DFT results

Calculations on scheelite-type KRuO4(100) surface (d_slab = 8.5 Å) with r2SCAN yield a work function of 5.18 eV. With r2SCAN+SOC, we obtain for the (100) surface of Au3Ag2In (space group Pmmn) (9.6 Å film) a work function of 4.78 eV. With r2SCAN+SOC, we obtain for BaBi3(311) surface (space group Pm-3m, No. 221) (d_slab = 9.1 Å) a work function of 3.09 eV. Calculations on Co5Pt6Ni(001) surface (space group Immm, No. 71) (d_slab = 11.3 Å) with r2SCAN yield a work function of 5.05 eV. With HSE06, we obtain for Cu5Ge(100) surface (space group C2/m, No. 12) (d_slab = 15.3 Å) a work function of 4.03 eV. With LDA, we obtain for Mg2NiAg(110) surface (space group Fm-3m, No. 225) (d_slab = 6.7 Å) a work function of 4.23 eV. Calculations on Pd3Se(110) surface (space group I-4, No. 82) (d_slab = 14.3 Å) with LDA yield a work function of 4.90 eV. With r2SCAN+SOC, we obtain for TiRh8(110) surface (space group I4/mmm, No. 139) (d_slab = 17.1 Å) a work function of 4.83 eV. Calculations on a film with its surfaces parallel to the (001) planes of VPd (about 12 Å thick, with silver in place of the outermost palladium) with r2SCAN yield a work function of 4.23 eV. With r2SCAN+SOC, we obtain for Cu8Ge(100) surface (space group I4/mmm, No. 139) (d_slab = 11.4 Å) a work function of 4.38 eV. Calculations on the (010) surface of La6SbBi5 (space group C2/m) (20.8 Å film) with PBEsol yield a work function of 3.61 eV. With vdW-DF2, we obtain for a sheet of Ti3Te2 (space group I4/mmm) (2 layers) a work function of 4.32 eV. With r2SCAN+SOC, we obtain for an ultrathin sheet of Nb2RhS6 a work function of 6.14 eV. Calculations on Ti2InN(11-20) surface (space group R3m, No. 160) (d_slab = 4.6 Å) with HSE06 yield a work function of 3.75 eV. With r2SCAN, we obtain for Mg6Pd2Cu(11-20) surface (space group P-3m1, No. 164) (d_slab = 4.6 Å) a work function of 3.45 eV. Calculations on the (101) surface of MoRh3Zn2 (space group P4/mmm) (10.9 Å film) with r2SCAN yield a work function of 4.25 eV. Calculations on the (10-10) surface of Ca4RhAu3 (space group R-3m) (5.7 Å film) with PBEsol yield a work function of 2.95 eV. Calculations on an ultrathin sheet of NbWS2Te2 with BEEF-vdW (remark: doubtful) yield a work function of 5.18 eV. Calculations on TiAgZnIn(110) surface (space group P4mm, No. 99) (d_slab = 4.2 Å) with PBEsol yield a work function of 4.23 eV. With HISS, we obtain for CaPtGa(11-20) surface (space group P-6m2, No. 187) (d_slab = 10.7 Å) a work function of 3.63 eV. Calculations on RhPt3(111) surface (space group Pm-3m, No. 221) (d_slab = 9.0 Å) with r2SCAN+SOC yield a work function of 5.59 eV. With PBEsol, we obtain for CuAlGe(110) surface (space group F-43m, No. 216) (d_slab = 8.1 Å) a work function of 4.52 eV. With HSE06, we obtain for TaW2Mo(110) surface (space group F-43m, No. 216) (d_slab = 6.7 Å) a work function of 4.82 eV. Calculations on LaBi2Sb2(100) surface (space group Cmcm, No. 63) (d_slab = 9.0 Å) with r2SCAN yield a work function of 3.83 eV. With PBEsol, we obtain for a film with its surfaces parallel to the (100) planes of WMoCr (~9 Å thick, indexed on the ordered crystal's axes) a work function of 4.20 eV. With LDA, we obtain for a film with its surfaces parallel to the (111) planes of Ir3Rh (about 9 Å thick, with zirconium in place of the outermost rhodium) a work function of 4.94 eV. Calculations on the (10-10) surface of Mg2Pd3Sn (space group P-3m1) (11.7 Å film) with HSE03 yield a work function of 3.64 eV. With WC, we obtain for Ba2LaAu(110) surface (space group P4mm, No. 99) (d_slab = 13.8 Å) a work function of 1.12 eV. With LDA, we obtain for Y2ZrP3(100) surface (space group I4/mmm, No. 139) (d_slab = 7.7 Å) a work function of 3.95 eV. With r2SCAN, we obtain for SrPt2SnAs(010) surface (space group P21/m, No. 11) (d_slab = 8.9 Å) a work function of 4.02 eV. With rev-vdW-DF2, we obtain for the (100) surface of CaRhSi (space group P4/nmm) (6.1 Å film) a work function of 3.56 eV. With HSE06, we obtain for Ru4CoAl5(110) surface (space group P4/mmm, No. 123) (d_slab = 8.3 Å) a work function of 4.86 eV.